First-principles data

DFT (r2SCAN) predicts that CeOs2B2C [I4/mmm] has an enthalpy of formation of -0.33 eV/atom.